Relaxed structures from a DFT study of an adatom of In on free-standing monolayer 1T-HfSe2

They can include metastable forms and reference structures, such as a clean host or a free molecule. Learned potentials proposed many of the starting structures, and made any amorphous part.

A slab (Hf36InSe72, charge -1), relaxed in r2SCAN+rVV10:
109
Lattice="22.5286 0 0 -11.2643 19.5103 0 0 0 19" pbc="T T F"
Se 1.904 1.102 6.91
Se 20.615 1.101 6.912
Se 11.258 17.302 6.924
Se 5.657 1.104 6.966
Se 9.392 1.097 7.006
Se 13.134 1.097 7.01
Se 16.865 1.106 6.982
Se -0.005 4.338 6.968
Se 7.523 4.347 7.015
Se 11.263 4.346 7.031
Se 15.002 4.348 7.025
Se 3.783 4.353 6.969
Se 18.736 4.354 6.979
Se -1.891 7.594 6.993
Se 1.881 7.595 6.986
Se 5.644 7.593 7.012
Se 9.391 7.588 7.035
Se 13.134 7.587 7.041
Se 16.878 7.591 7.019
Se -3.766 10.836 7.013
Se -0.004 10.842 7.003
Se 3.759 10.84 7.013
Se 7.515 10.831 7.025
Se 11.262 10.823 7.036
Se 15.008 10.827 7.025
Se -5.638 14.081 6.997
Se -1.88 14.09 7.001
Se 1.876 14.091 7.007
Se 5.633 14.085 7.007
Se 9.387 14.056 6.996
Se 13.133 14.054 6.987
Se -7.515 17.34 6.978
Se -3.752 17.346 6.988
Se -0.001 17.348 7.005
Se 3.749 17.347 7
Se 7.508 17.34 6.99
Hf 11.263 19.508 8.35
Hf 3.797 0.023 8.488
Hf 18.729 0.023 8.498
Hf 1.914 3.276 8.485
Hf 20.608 3.276 8.49
Hf -0.003 6.509 8.532
Hf 9.381 16.209 8.511
Hf 13.142 16.208 8.501
Hf -5.63 16.258 8.537
Hf 7.522 0 8.553
Hf 11.261 0.001 8.567
Hf 15 -0.001 8.564
Hf 5.651 3.263 8.559
Hf 9.39 3.254 8.583
Hf 13.133 3.254 8.589
Hf 16.872 3.264 8.572
Hf -3.764 6.516 8.564
Hf 3.758 6.515 8.554
Hf 7.512 6.505 8.587
Hf 11.261 6.501 8.607
Hf 15.011 6.505 8.598
Hf 9.382 9.746 8.601
Hf 13.139 9.746 8.603
Hf -1.88 9.758 8.561
Hf 1.873 9.757 8.558
Hf 5.628 9.753 8.577
Hf 16.894 9.754 8.582
Hf -7.502 12.993 8.571
Hf -3.755 13.009 8.562
Hf -0.003 13.008 8.567
Hf 3.75 13.009 8.569
Hf 7.497 12.993 8.579
Hf 11.261 12.979 8.585
Hf -1.879 16.259 8.556
Hf 1.873 16.259 8.563
Hf 5.624 16.259 8.554
Se -0.001 2.145 10.029
Se -9.409 18.44 10.037
Se 9.407 18.442 10.042
Se 3.735 2.158 10.077
Se 7.498 2.159 10.125
Se 11.259 2.158 10.141
Se 15.023 2.16 10.135
Se 18.79 2.16 10.087
Se -1.872 5.396 10.093
Se 1.869 5.396 10.086
Se 5.617 5.413 10.129
Se 16.906 5.414 10.139
Se -3.748 8.668 10.132
Se -0.002 8.657 10.109
Se 3.743 8.665 10.125
Se 7.497 8.67 10.148
Se -5.632 11.93 10.137
Se -1.881 11.922 10.124
Se 1.874 11.92 10.127
Se 5.626 11.926 10.138
Se 13.144 11.932 10.146
Se -7.525 15.191 10.099
Se -3.767 15.182 10.111
Se -0.005 15.177 10.122
Se 3.758 15.181 10.122
Se 7.523 15.19 10.111
Se 11.264 15.194 10.099
Se -5.655 18.434 10.089
Se -1.887 18.423 10.124
Se 1.877 18.423 10.128
Se 5.65 18.437 10.104
Se 9.377 5.412 10.154
Se 13.142 5.413 10.162
Se 11.261 8.672 10.165
Se 15.025 8.673 10.155
Se 9.382 11.93 10.151
In 0.004 0.005 12.09

A slab (Hf36InSe72, charge -1), relaxed in r2SCAN+rVV10:
109
Lattice="22.5286 0 0 -11.2643 19.5103 0 0 0 19" pbc="T T F"
Se 1.893 1.093 6.947
Se 0.015 4.346 6.95
Se 5.644 1.091 6.983
Se 9.39 1.089 6.986
Se 13.136 1.092 6.988
Se 16.885 1.094 6.951
Se 20.652 1.086 6.954
Se 7.517 4.344 6.99
Se 11.263 4.343 6.992
Se 18.761 4.346 6.95
Se 3.783 4.352 6.961
Se 14.995 4.353 6.972
Se -1.877 7.593 6.975
Se 1.889 7.595 6.985
Se 5.642 7.591 6.989
Se 9.39 7.59 7.005
Se 13.137 7.589 6.994
Se 16.887 7.594 6.99
Se -3.754 10.842 6.988
Se 0.003 10.843 6.986
Se 3.761 10.84 6.99
Se 7.515 10.835 6.993
Se 11.264 10.834 6.995
Se 15.017 10.838 6.99
Se -5.629 14.089 6.985
Se -1.875 14.092 6.994
Se 1.879 14.091 6.987
Se 5.635 14.082 6.989
Se 9.389 14.063 6.969
Se 13.142 14.08 6.987
Se -7.505 17.341 6.973
Se -3.75 17.343 6.983
Se 0.001 17.344 6.986
Se 3.755 17.343 6.975
Se 7.511 17.327 6.955
Se 11.265 17.326 6.95
Hf 3.77 0 8.526
Hf 7.517 -0.002 8.541
Hf 15.008 0.002 8.532
Hf -1.875 3.285 8.462
Hf 1.936 3.286 8.486
Hf 5.656 3.252 8.549
Hf 16.845 3.285 8.493
Hf -3.759 6.518 8.532
Hf 0.009 6.519 8.528
Hf -5.63 9.762 8.548
Hf -1.875 9.76 8.544
Hf 1.879 9.763 8.545
Hf -7.502 13.006 8.546
Hf -3.751 13.009 8.55
Hf 3.752 13.007 8.547
Hf -9.377 16.248 8.529
Hf 5.626 16.25 8.532
Hf 9.388 16.197 8.492
Hf -5.628 16.259 8.541
Hf -1.875 16.258 8.548
Hf 1.877 16.26 8.544
Hf -11.237 19.497 8.459
Hf -0.002 19.508 8.545
Hf 7.486 19.498 8.464
Hf 9.39 3.255 8.553
Hf 13.123 3.253 8.556
Hf 3.768 6.523 8.55
Hf 7.516 6.507 8.56
Hf 11.263 6.508 8.565
Hf 15.011 6.522 8.558
Hf 5.636 9.756 8.555
Hf 9.389 9.752 8.563
Hf 13.143 9.756 8.558
Hf 0.001 13.01 8.55
Hf 7.501 12.991 8.556
Hf 11.277 12.99 8.556
Se 0.009 2.173 10.06
Se 3.747 2.172 10.083
Se 7.509 2.164 10.113
Se 11.267 2.164 10.115
Se 15.032 2.173 10.093
Se 18.772 2.173 10.063
Se -1.873 5.401 10.071
Se 1.878 5.409 10.087
Se 5.631 5.418 10.105
Se 9.388 5.417 10.123
Se 13.147 5.419 10.112
Se 16.902 5.41 10.094
Se -3.751 8.664 10.107
Se 0.002 8.663 10.103
Se 3.752 8.673 10.115
Se 7.509 8.673 10.121
Se 11.269 8.674 10.125
Se 15.027 8.675 10.118
Se -5.628 11.925 10.106
Se -1.875 11.922 10.111
Se 1.879 11.924 10.106
Se 5.63 11.927 10.118
Se 9.39 11.927 10.111
Se 13.148 11.928 10.118
Se -7.513 15.182 10.103
Se -3.754 15.178 10.107
Se 0.005 15.178 10.11
Se 3.763 15.182 10.105
Se 7.52 15.185 10.093
Se 11.26 15.184 10.09
Se -9.401 18.439 10.069
Se -5.638 18.432 10.101
Se -1.875 18.428 10.103
Se 1.888 18.432 10.105
Se 5.652 18.439 10.074
Se 9.39 18.424 10.064
In 20.662 1.089 12.053

A slab (Hf36InSe72, charge -2, net moment 1 μB), relaxed in r2SCAN+rVV10:
109
Lattice="22.5286 0 0 -11.2643 19.5103 0 0 0 19" pbc="T T F"
Se 1.899 1.098 6.934
Se 20.616 1.098 6.933
Se 11.258 17.307 6.933
Se 5.652 1.1 6.989
Se 9.386 1.09 7.017
Se 13.131 1.09 7.017
Se 16.865 1.099 6.988
Se -0.006 4.332 6.99
Se 3.777 4.347 6.989
Se 7.515 4.34 7.021
Se 11.259 4.338 7.027
Se 15.003 4.34 7.02
Se 18.74 4.346 6.988
Se -1.888 7.586 7.006
Se 1.877 7.586 7.006
Se 5.636 7.585 7.017
Se 9.385 7.583 7.027
Se 13.132 7.582 7.027
Se 16.881 7.586 7.017
Se -3.764 10.834 7.015
Se -0.005 10.837 7.013
Se 3.753 10.835 7.015
Se 7.508 10.829 7.016
Se 11.258 10.824 7.019
Se 15.009 10.828 7.017
Se -5.639 14.083 7.005
Se -1.882 14.088 7.013
Se 1.872 14.089 7.013
Se 5.628 14.083 7.006
Se 9.383 14.057 6.988
Se 13.133 14.057 6.987
Se -7.517 17.341 6.989
Se -3.757 17.345 7.005
Se -0.005 17.345 7.015
Se 3.745 17.344 7.005
Se 7.506 17.342 6.99
Hf 11.258 19.508 8.381
Hf 3.788 0.023 8.513
Hf 18.73 0.022 8.513
Hf 1.912 3.271 8.515
Hf 20.607 3.271 8.514
Hf 9.384 16.211 8.513
Hf 13.134 16.211 8.513
Hf 7.515 -0.001 8.573
Hf 11.259 0 8.579
Hf 15.003 -0.001 8.573
Hf 5.644 3.26 8.579
Hf 9.385 3.252 8.588
Hf 13.132 3.252 8.587
Hf 16.874 3.26 8.577
Hf -0.005 6.499 8.558
Hf 3.755 6.51 8.574
Hf 7.508 6.504 8.588
Hf 11.258 6.501 8.594
Hf 15.009 6.503 8.588
Hf 18.763 6.511 8.572
Hf 9.381 9.749 8.587
Hf 13.136 9.748 8.587
Hf -1.883 9.752 8.571
Hf 1.872 9.752 8.572
Hf 5.628 9.752 8.579
Hf 16.889 9.751 8.58
Hf -3.761 13.005 8.571
Hf -0.005 13.005 8.576
Hf 3.751 13.005 8.571
Hf 7.499 12.995 8.572
Hf 11.259 12.984 8.577
Hf 15.02 12.995 8.571
Hf -5.64 16.259 8.557
Hf -1.884 16.257 8.571
Hf 1.873 16.258 8.571
Hf 5.629 16.258 8.555
Se -0.006 2.148 10.064
Se 3.737 2.159 10.109
Se 7.501 2.161 10.143
Se 11.259 2.16 10.148
Se 15.017 2.161 10.142
Se 18.78 2.159 10.108
Se -1.881 5.399 10.113
Se 1.87 5.399 10.115
Se 5.621 5.417 10.143
Se 16.897 5.416 10.142
Se -3.755 8.668 10.138
Se -0.005 8.66 10.128
Se 3.745 8.668 10.139
Se 7.499 8.673 10.148
Se 15.018 8.672 10.149
Se -5.637 11.926 10.138
Se -1.883 11.921 10.133
Se 1.873 11.921 10.133
Se 5.625 11.926 10.138
Se 9.379 11.926 10.141
Se 13.138 11.927 10.141
Se -7.53 15.183 10.112
Se -3.769 15.178 10.127
Se -0.005 15.174 10.133
Se 3.758 15.178 10.128
Se 7.519 15.184 10.113
Se 11.258 15.186 10.108
Se -9.407 18.432 10.062
Se -5.655 18.432 10.113
Se -1.886 18.421 10.138
Se 1.875 18.421 10.138
Se 5.644 18.431 10.113
Se 9.397 18.433 10.063
Se 9.379 5.416 10.154
Se 13.138 5.416 10.153
Se 11.258 8.672 10.153
In 11.261 19.506 12.067

A slab (Hf36InSe72, charge -2, net moment 3 μB), relaxed in r2SCAN+rVV10:
109
Lattice="22.5286 0 0 -11.2643 19.5103 0 0 0 19" pbc="T T F"
Se 1.904 1.1 6.933
Se 20.62 1.101 6.936
Se 11.263 17.31 6.931
Se 5.658 1.102 6.991
Se 9.392 1.093 7.026
Se 13.135 1.094 7.029
Se 16.868 1.104 6.998
Se -0.003 4.332 6.993
Se 3.782 4.347 6.991
Se 7.521 4.341 7.029
Se 11.265 4.339 7.043
Se 15.006 4.341 7.037
Se 18.742 4.348 6.999
Se -1.887 7.586 7.012
Se 1.881 7.586 7.007
Se 5.642 7.585 7.02
Se 9.392 7.582 7.037
Se 13.137 7.582 7.041
Se 16.883 7.585 7.029
Se -3.762 10.834 7.02
Se -0.003 10.838 7.014
Se 3.757 10.835 7.014
Se 7.514 10.828 7.018
Se 11.264 10.823 7.025
Se 15.013 10.827 7.024
Se -5.636 14.084 7.007
Se -1.88 14.09 7.014
Se 1.875 14.091 7.013
Se 5.633 14.086 7.004
Se 9.389 14.058 6.986
Se 13.138 14.058 6.988
Se -7.512 17.343 6.988
Se -3.752 17.348 7.008
Se -0.001 17.349 7.02
Se 3.749 17.349 7.01
Se 7.509 17.345 6.989
Hf -0.001 -0.001 8.381
Hf 3.791 0.023 8.513
Hf 18.735 0.024 8.518
Hf 1.916 3.272 8.516
Hf 20.61 3.272 8.52
Hf 9.388 16.213 8.511
Hf 13.138 16.213 8.512
Hf 7.518 0 8.577
Hf 11.263 0.001 8.589
Hf 15.007 0 8.581
Hf 5.647 3.261 8.583
Hf 9.389 3.254 8.6
Hf 13.136 3.253 8.604
Hf 16.878 3.261 8.591
Hf -0.001 6.499 8.561
Hf 3.759 6.511 8.575
Hf 7.512 6.505 8.595
Hf 11.263 6.503 8.608
Hf 15.014 6.505 8.604
Hf 18.767 6.511 8.583
Hf 9.386 9.75 8.593
Hf -1.879 9.753 8.575
Hf 1.876 9.753 8.571
Hf 5.633 9.753 8.579
Hf 13.14 9.75 8.597
Hf 16.893 9.753 8.588
Hf -3.758 13.007 8.573
Hf -0.002 13.006 8.576
Hf 3.755 13.007 8.569
Hf 7.504 12.997 8.57
Hf 11.263 12.987 8.578
Hf 15.022 12.997 8.574
Hf -5.636 16.26 8.557
Hf -1.88 16.259 8.573
Hf 1.877 16.259 8.574
Hf 5.634 16.26 8.557
Se 0 2.148 10.064
Se 3.74 2.158 10.111
Se 7.501 2.161 10.149
Se 18.788 2.157 10.117
Se -1.874 5.399 10.12
Se 1.874 5.399 10.116
Se 5.623 5.417 10.147
Se -3.75 8.67 10.146
Se 0 8.661 10.13
Se 3.748 8.67 10.138
Se -5.633 11.93 10.142
Se -1.879 11.923 10.134
Se 1.878 11.922 10.131
Se 5.63 11.928 10.136
Se 9.383 11.931 10.143
Se 13.142 11.932 10.146
Se -7.527 15.187 10.113
Se -3.766 15.179 10.129
Se -0.002 15.174 10.134
Se 3.763 15.178 10.127
Se 7.525 15.185 10.111
Se 11.263 15.19 10.107
Se -9.404 18.434 10.061
Se -5.653 18.432 10.115
Se -1.885 18.42 10.144
Se 1.88 18.42 10.145
Se 5.65 18.431 10.117
Se 9.402 18.433 10.062
Se 11.261 2.16 10.162
Se 15.023 2.16 10.156
Se 9.381 5.418 10.165
Se 13.142 5.418 10.17
Se 16.903 5.417 10.156
Se 7.501 8.675 10.153
Se 11.261 8.676 10.163
Se 15.023 8.676 10.16
In 11.263 19.507 12.069

A slab (Hf36InSe72, charge -2, net moment 1 μB), relaxed in r2SCAN+rVV10:
109
Lattice="22.5286 0 0 -11.2643 19.5103 0 0 0 19" pbc="T T F"
Se 1.892 1.096 6.967
Se 5.642 1.093 6.997
Se 9.39 1.09 7.002
Se 13.137 1.093 6.998
Se 16.886 1.096 6.967
Se 20.653 1.087 6.968
Se 0.016 4.346 6.969
Se 7.516 4.344 7.005
Se 11.263 4.344 7.003
Se 18.762 4.346 6.967
Se 3.782 4.353 6.98
Se 14.997 4.353 6.983
Se -1.875 7.593 6.991
Se 1.888 7.595 6.999
Se 5.641 7.592 7.004
Se 9.39 7.591 7.013
Se 13.138 7.592 7.004
Se 16.89 7.594 6.998
Se -3.753 10.843 7.003
Se 0.003 10.844 7.003
Se 3.76 10.841 7.005
Se 7.514 10.836 7.006
Se 11.264 10.836 7.006
Se 15.018 10.84 7.003
Se -5.629 14.091 7.002
Se -1.875 14.094 7.007
Se 1.88 14.093 7.003
Se 5.636 14.084 7
Se 9.389 14.065 6.982
Se 13.143 14.083 6.999
Se -7.505 17.343 6.992
Se -3.751 17.345 7.002
Se 0.002 17.345 7.003
Se 3.756 17.344 6.992
Se 7.513 17.33 6.97
Se 11.265 17.329 6.968
Hf 3.768 0.002 8.547
Hf 15.011 0.004 8.549
Hf -1.876 3.284 8.483
Hf 1.935 3.287 8.507
Hf 16.845 3.286 8.509
Hf -3.758 6.515 8.548
Hf 0.007 6.516 8.548
Hf 9.39 16.198 8.509
Hf -9.379 16.25 8.548
Hf 5.63 16.254 8.55
Hf -11.237 19.498 8.482
Hf 7.488 19.5 8.484
Hf 7.515 0.001 8.56
Hf 11.265 0.001 8.561
Hf 5.654 3.253 8.568
Hf 9.39 3.257 8.567
Hf 13.125 3.254 8.569
Hf 3.767 6.523 8.569
Hf 7.515 6.508 8.574
Hf 11.265 6.509 8.574
Hf 15.013 6.522 8.569
Hf -5.63 9.761 8.562
Hf -1.876 9.758 8.561
Hf 1.88 9.762 8.562
Hf 5.636 9.757 8.569
Hf 9.39 9.754 8.575
Hf 13.144 9.757 8.569
Hf -7.504 13.007 8.562
Hf -3.752 13.009 8.567
Hf 0.002 13.01 8.568
Hf 3.755 13.009 8.563
Hf 7.502 12.994 8.57
Hf 11.276 12.992 8.57
Hf -5.629 16.261 8.56
Hf -1.874 16.261 8.567
Hf 1.881 16.262 8.562
Se 0.01 2.175 10.083
Se 3.748 2.174 10.106
Se 7.512 2.166 10.131
Se 11.267 2.166 10.13
Se 15.032 2.175 10.11
Se 18.769 2.175 10.085
Se -1.875 5.402 10.097
Se 1.878 5.411 10.109
Se 5.633 5.42 10.127
Se 9.389 5.419 10.135
Se 13.146 5.421 10.129
Se 16.9 5.412 10.11
Se -3.751 8.666 10.122
Se 0.001 8.665 10.122
Se 3.753 8.675 10.132
Se 7.51 8.675 10.135
Se 11.269 8.675 10.136
Se 15.026 8.676 10.132
Se -5.629 11.925 10.126
Se -1.875 11.922 10.127
Se 1.88 11.925 10.127
Se 5.631 11.928 10.134
Se 9.39 11.927 10.129
Se 13.148 11.928 10.133
Se -7.513 15.182 10.122
Se -3.755 15.179 10.126
Se 0.005 15.179 10.127
Se 3.764 15.183 10.123
Se 7.521 15.185 10.11
Se 11.259 15.184 10.109
Se -9.401 18.439 10.096
Se -5.637 18.432 10.121
Se -1.875 18.429 10.126
Se 1.888 18.432 10.122
Se 5.652 18.44 10.098
Se 9.39 18.421 10.086
In 20.661 1.086 12.033

A slab (Hf36InSe72, charge +1), relaxed in rev-vdW-DF2:
109
Lattice="22.4991 0 0 -11.2495 19.4848 0 0 0 19" pbc="T T F"
Se 1.886 1.093 6.848
Se 20.623 1.083 6.844
Se 0.014 4.336 6.848
Se 5.633 1.094 6.871
Se 9.376 1.092 6.877
Se 13.118 1.093 6.874
Se 16.862 1.094 6.852
Se 3.776 4.346 6.867
Se 7.505 4.338 6.89
Se 11.246 4.337 6.892
Se 14.973 4.345 6.871
Se 18.733 4.335 6.85
Se -1.875 7.579 6.861
Se 1.888 7.58 6.872
Se 5.634 7.579 6.89
Se 9.375 7.578 6.9
Se 13.116 7.578 6.891
Se 16.861 7.58 6.873
Se -3.752 10.825 6.865
Se 0.003 10.825 6.865
Se 3.758 10.821 6.877
Se 7.504 10.819 6.891
Se 11.245 10.818 6.89
Se 14.992 10.821 6.876
Se 9.374 14.044 6.871
Se -5.626 14.071 6.864
Se -1.875 14.073 6.863
Se 1.876 14.071 6.865
Se 5.63 14.061 6.874
Se 13.119 14.06 6.872
Se -7.5 17.319 6.859
Se -3.749 17.323 6.864
Se -0.001 17.323 6.865
Se 3.75 17.321 6.863
Se 7.502 17.305 6.852
Se 11.245 17.305 6.85
Hf 3.766 -0.001 8.431
Hf -1.874 3.276 8.372
Hf 1.93 3.28 8.399
Hf 16.822 3.278 8.405
Hf -3.755 6.512 8.433
Hf 0.007 6.514 8.432
Hf -1.875 9.75 8.436
Hf -5.623 9.75 8.442
Hf 1.873 9.751 8.442
Hf -7.492 12.988 8.442
Hf -3.748 12.992 8.439
Hf -0.003 12.992 8.439
Hf 3.742 12.988 8.443
Hf -9.363 16.224 8.432
Hf -5.62 16.236 8.434
Hf -1.876 16.235 8.439
Hf 1.868 16.235 8.436
Hf 5.612 16.224 8.435
Hf 9.374 16.173 8.405
Hf -11.228 19.47 8.372
Hf -3.746 19.48 8.442
Hf -0.007 19.48 8.444
Hf 3.73 19.482 8.436
Hf 7.474 19.47 8.374
Hf 5.65 3.248 8.466
Hf 9.376 3.25 8.465
Hf 13.102 3.248 8.469
Hf 3.763 6.517 8.467
Hf 7.506 6.499 8.479
Hf 11.246 6.499 8.479
Hf 14.99 6.515 8.467
Hf 5.626 9.742 8.465
Hf 9.376 9.738 8.478
Hf 13.124 9.741 8.464
Hf 7.487 12.969 8.468
Hf 11.263 12.969 8.468
Se 0.004 2.169 9.983
Se 3.739 2.165 10.009
Se 7.5 2.156 10.036
Se 11.248 2.156 10.038
Se 15.01 2.165 10.014
Se 18.746 2.169 9.985
Se -1.875 5.398 9.995
Se 1.869 5.404 10.009
Se 5.621 5.411 10.04
Se 9.375 5.408 10.049
Se 13.128 5.412 10.042
Se 16.88 5.406 10.012
Se -3.746 8.658 10.015
Se -0.004 8.657 10.015
Se 3.742 8.666 10.036
Se 7.495 8.663 10.049
Se 11.255 8.663 10.049
Se 15.008 8.667 10.036
Se -5.621 11.91 10.02
Se -1.875 11.907 10.015
Se 1.871 11.91 10.02
Se 5.615 11.912 10.037
Se 9.375 11.911 10.041
Se 13.134 11.912 10.036
Se -7.5 15.16 10.014
Se -3.751 15.156 10.014
Se 0 15.156 10.015
Se 3.75 15.16 10.017
Se 7.504 15.165 10.013
Se 11.246 15.165 10.012
Se -9.387 18.411 9.994
Se -5.629 18.401 10.013
Se -1.876 18.399 10.02
Se 1.879 18.401 10.017
Se 5.639 18.41 9.998
Se 9.376 18.4 9.986
In 20.625 1.085 12.156

A slab (Hf64InSe128, charge +1), relaxed in r2SCAN+rVV10:
193
Lattice="30.0381 0 0 -15.019 26.0137 0 0 0 19" pbc="T T F"
Se 1.892 1.091 6.916
Se 5.644 1.088 6.946
Se 20.639 1.088 6.945
Se 24.392 1.091 6.915
Se 28.161 1.08 6.907
Se 0.017 4.339 6.906
Se 3.783 4.347 6.928
Se 22.501 4.347 6.927
Se 26.266 4.339 6.906
Se -1.877 7.59 6.916
Se 1.891 7.592 6.928
Se 5.645 7.591 6.95
Se 20.639 7.591 6.949
Se 24.393 7.592 6.928
Se -3.758 10.843 6.927
Se 0.004 10.843 6.927
Se 3.764 10.842 6.942
Se 22.519 10.843 6.941
Se -5.637 14.095 6.94
Se -1.877 14.095 6.935
Se 1.882 14.094 6.94
Se -3.756 17.347 6.945
Se 0.001 17.346 6.945
Se 3.758 17.344 6.949
Se 5.632 20.592 6.949
Se 9.388 20.582 6.949
Se 13.142 20.564 6.942
Se -11.261 23.842 6.941
Se 7.506 23.843 6.939
Se 11.267 23.826 6.921
Se 15.017 23.826 6.922
Se 9.393 1.087 6.961
Se 13.141 1.088 6.966
Se 16.89 1.088 6.96
Se 7.52 4.34 6.957
Se 11.268 4.339 6.968
Se 15.015 4.339 6.968
Se 18.763 4.34 6.957
Se 9.394 7.59 6.967
Se 13.142 7.589 6.973
Se 16.889 7.59 6.967
Se 7.518 10.84 6.959
Se 11.267 10.839 6.972
Se 15.016 10.839 6.971
Se 18.765 10.841 6.959
Se 5.639 14.091 6.953
Se 9.392 14.088 6.965
Se 13.142 14.087 6.971
Se 16.892 14.088 6.965
Se 20.644 14.092 6.953
Se -7.513 17.344 6.95
Se 7.513 17.338 6.957
Se 11.266 17.334 6.963
Se 15.018 17.334 6.964
Se 18.77 17.338 6.958
Se -9.387 20.592 6.951
Se -5.632 20.597 6.953
Se -1.878 20.598 6.953
Se 1.877 20.596 6.951
Se 16.895 20.582 6.951
Se -7.506 23.846 6.953
Se -3.754 23.849 6.959
Se -0.002 23.849 6.958
Se 3.751 23.846 6.951
Hf -1.877 3.283 8.409
Hf 1.935 3.285 8.446
Hf 24.349 3.285 8.445
Hf -14.992 25.998 8.419
Hf 11.237 25.998 8.419
Hf 11.268 -0.002 8.52
Hf 15.015 -0.002 8.52
Hf 5.662 3.254 8.511
Hf 9.399 3.254 8.522
Hf 13.142 3.252 8.528
Hf 16.884 3.254 8.521
Hf 20.622 3.254 8.511
Hf -3.762 6.525 8.469
Hf 0.008 6.525 8.469
Hf 3.772 6.529 8.502
Hf 7.52 6.51 8.52
Hf 11.268 6.506 8.531
Hf 15.016 6.506 8.531
Hf 18.764 6.51 8.519
Hf 22.512 6.528 8.501
Hf -5.635 9.768 8.485
Hf -1.877 9.767 8.477
Hf 1.88 9.769 8.485
Hf 5.64 9.765 8.508
Hf 9.391 9.757 8.527
Hf 13.142 9.755 8.533
Hf 16.892 9.757 8.527
Hf 20.643 9.765 8.508
Hf -7.51 13.012 8.501
Hf -3.755 13.014 8.49
Hf 0 13.014 8.49
Hf 3.755 13.012 8.501
Hf 7.51 13.007 8.519
Hf 11.265 13.003 8.531
Hf 15.018 13.003 8.531
Hf 18.773 13.007 8.519
Hf 9.382 16.247 8.521
Hf 13.142 16.247 8.529
Hf 16.901 16.247 8.522
Hf -9.383 16.256 8.511
Hf -5.63 16.26 8.502
Hf -1.877 16.261 8.498
Hf 1.875 16.26 8.501
Hf 5.628 16.256 8.51
Hf -11.254 19.502 8.509
Hf -7.504 19.507 8.51
Hf -3.753 19.51 8.508
Hf -0.002 19.509 8.507
Hf 3.749 19.507 8.508
Hf 7.499 19.502 8.507
Hf 11.251 19.484 8.52
Hf 15.032 19.484 8.521
Hf -13.127 22.745 8.493
Hf 9.373 22.745 8.492
Hf 13.142 22.696 8.459
Hf -9.377 22.757 8.505
Hf -5.626 22.759 8.513
Hf -1.877 22.76 8.515
Hf 1.872 22.759 8.512
Hf 5.622 22.756 8.502
Hf -11.243 26.01 8.489
Hf -7.497 26.01 8.509
Hf 3.742 26.01 8.507
Hf 7.487 26.01 8.488
Se 0.002 2.174 10.01
Se 3.743 2.174 10.04
Se 22.54 2.173 10.039
Se 26.281 2.174 10.01
Se -1.877 5.405 10.013
Se 1.872 5.414 10.03
Se 24.411 5.414 10.03
Se -3.751 8.666 10.036
Se -0.004 8.666 10.036
Se -1.877 11.918 10.043
Se 11.27 21.686 10.049
Se 15.012 21.686 10.049
Se -13.159 24.942 10.032
Se 9.404 24.942 10.03
Se 13.141 24.93 10.018
Se 7.507 2.165 10.073
Se 11.263 2.165 10.083
Se 15.021 2.165 10.082
Se 18.776 2.165 10.072
Se 5.627 5.422 10.064
Se 9.384 5.419 10.082
Se 13.142 5.419 10.088
Se 16.899 5.419 10.081
Se 20.656 5.421 10.063
Se 3.747 8.675 10.057
Se 7.504 8.674 10.076
Se 11.263 8.672 10.088
Se 15.021 8.672 10.088
Se 18.78 8.674 10.075
Se 22.536 8.675 10.057
Se -5.627 11.92 10.051
Se 1.872 11.92 10.051
Se 5.625 11.924 10.068
Se 9.382 11.924 10.083
Se 13.142 11.923 10.09
Se 16.901 11.924 10.083
Se 20.658 11.923 10.068
Se -7.505 15.173 10.064
Se -3.753 15.17 10.055
Se -0.002 15.171 10.055
Se 3.75 15.173 10.063
Se 7.504 15.176 10.076
Se 11.261 15.175 10.085
Se 15.022 15.175 10.085
Se 18.779 15.175 10.077
Se -9.385 18.427 10.069
Se -5.631 18.424 10.065
Se -1.877 18.422 10.063
Se 1.877 18.424 10.064
Se 5.63 18.428 10.068
Se 9.381 18.428 10.076
Se 13.141 18.428 10.076
Se 16.902 18.428 10.077
Se -11.269 21.683 10.062
Se -7.513 21.679 10.068
Se -3.755 21.675 10.071
Se 0.001 21.675 10.07
Se 3.758 21.679 10.066
Se 7.514 21.683 10.06
Se -9.395 24.933 10.06
Se -5.635 24.928 10.074
Se -1.877 24.927 10.077
Se 1.881 24.928 10.072
Se 5.64 24.932 10.059
In 28.161 1.092 12.094
